Calculated properties

formula; symmetry; theory; calculated energy gap [eV]
Al1 Ga5 N6; P-6m2; hybrid DFT (HSE06); 2.59